Computed values

formula & symmetry & case & theory & remark & result \\
\hline
InCr2LiF8 & No. 97 & without spin polarization & PBE0 & - & calculated direct gap Eg,dir 2.215 eV \\
KCsI2 & No. 166 & under an applied pressure of 2 GPa & PET-OMAD-S (machine-learned potential) & - & V/N 42.7 Å3/atom \\
HfZrSe4 & No. 123 & - & SevenNet-0 (machine-learned potential) & - & V/N 23.6 Å3/atom \\
LiLaPbP2 & Pmmm & -0.75% biaxial strain in the (001) plane & vdW-DF-cx & - & density of electronic states g(E) within roughly 0.2 eV on either side of the Fermi level 0.287 states/eV per atom; mean in-plane stress (negative in compression) -1.174 GPa \\
Ni3FeS8 & No. 148 & - & DFT (PBEsol) & - & density 4.947 g cm⁻³; average nearest-neighbor distance 2.177 Å; a-axis lattice constant 7.738 Å; lattice parameter c 9.484 Å; average of the 6 shortest interatomic distances from the Ni site 2.313 Å \\
WTa2HfC4 & No. 160 & - & DFT (PBEsol) & - & density of electronic states g(E) within roughly 0.4 eV on either side of the Fermi level 0.304 states/eV per atom \\
α-SnS & - & - & rVV10 & - & lowest optical phonon frequency at Γ (imaginary shown as negative) 36.19 1/cm \\
thortveitite-type In2Ge2O7 & C2/m & - & DFT (r2SCAN) & - & d_min(In–first shell) 2.128 Å; longest In bond length in the first coordination shell 2.234 Å \\
VAlAs2I2 & No. 8 & - & PBE+D3(BJ) & - & density of electronic states g(E) within roughly 0.2 eV on either side of the Fermi level 0.296 states/eV per atom; spin polarization near the Fermi level 18.92 %; maximum spin magnetic moment on a single atom 0.803 μB \\
Co4MoTi & No. 216 & - & LAK & - & density of electronic states g(E) within roughly 0.2 eV on either side of the Fermi level 1.579 states/eV per atom \\
alpha-quartz-type AlPO4 & - & (0001) in-plane biaxial strain of +0.8% & PBE0@PBE & - & calculated direct gap Eg,dir 8.435 eV \\
PbSi5N8 & No. 6 & - & DFT (PBEsol) & doubtful: it includes the strain energy of another functional's geometry & formation enthalpy -0.70 eV atom⁻¹ \\
AlGaScN3 & No. 156 & - & DFT (r2SCAN) & - & formation enthalpy -1.29 eV atom⁻¹ \\
Sn2SeS & No. 26 & - & DFT (PBEsol) & - & formation enthalpy -0.45 eV atom⁻¹ \\
Al3P2Sb & No. 156 & - & r²SCAN+D3(BJ) & - & formation enthalpy -0.47 eV atom⁻¹ \\
YAg2 & I4/mmm & +0.75% shear strain between [110] and [001] & DFT (PBE) & - & lowest optical phonon frequency at Γ (imaginary shown as negative) 99.04 1/cm \\